Computed values

1. TiV2Ir in F-43m, neutral titanium antisite on the vanadium site (Ti_V) (next to 4 Ti and 4 V), supercell size: 32 atoms: DFT (r2SCAN) near-Fermi-level density of states (DOS, window half-width ≈ 0.4 eV) 0.842 states/eV per atom
2. Ca2MnPt4Ga3 in P-4m2, neutral calcium antisite on the platinum site (Ca_Pt) (site 2 of 3), supercell size: 30 atoms: DFT (r2SCAN) near-Fermi-level density of states (DOS, window half-width ≈ 0.4 eV) 0.426 states/eV per atom, spin polarization near the Fermi level -7.72 %, net spin magnetic moment per cell 13.13 μ_B, largest atomic spin magnetic moment 4.096 μ_B
3. Zr2PtNiGe4 in Pm, neutral Ni-on-Ge antisite (next to 3 Ge, 2 Ni, 1 Pt and 3 Zr), 32-atom cell: hybrid DFT (HSE06) near-Fermi-level density of states (DOS, window half-width ≈ 0.4 eV) 0.329 states/eV per atom
4. ScAg3Al2 in P6_3/mmc: DFT-PBEsol near-Fermi-level density of states (DOS, window half-width ≈ 0.4 eV) 0.437 states/eV per atom
5. Ru4Al3B2 in P4/mmm: BEEF-vdW near-Fermi-level density of states (DOS, window half-width ≈ 0.4 eV) 0.282 states/eV per atom
6. RhAl5 in I4/mcm: TASK near-Fermi-level density of states (DOS, window half-width ≈ 0.4 eV) 0.231 states/eV per atom
7. Pt2SSe3 in P3m1, neutral S vacancy, 24-atom cell: rev-vdW-DF2 near-Fermi-level density of states (DOS, window half-width ≈ 0.4 eV) 0.326 states/eV per atom
8. TiCo2Al2 in I4/mmm: DFT (r2SCAN) near-Fermi-level density of states (DOS, window half-width ≈ 0.4 eV) 0.780 states/eV per atom, spin polarization near the Fermi level -40.81 %, largest atomic spin magnetic moment 1.615 μ_B
9. ZrTe2S in P2_1/m: rMS-RPBEl near-Fermi-level density of states (DOS, window half-width ≈ 0.4 eV) 0.214 states/eV per atom
10. ScZnGa5 in P4/mmm, neutral gallium vacancy (V_Ga) (12-fold site), supercell size: 28 atoms: DFT (r2SCAN) near-Fermi-level density of states (DOS, window half-width ≈ 0.4 eV) 0.332 states/eV per atom
11. LaAu2AgAl2 in P-3m1, neutral C interstitial, 24-atom cell: HSE12 near-Fermi-level density of states (DOS, window half-width ≈ 0.4 eV) 0.312 states/eV per atom
12. WCrCo2 in P4/mmm, hafnium-on-tungsten substitution (Hf_W), substitution level 1/8: hybrid DFT (HSE06) near-Fermi-level density of states (DOS, window half-width ≈ 0.4 eV) 0.454 states/eV per atom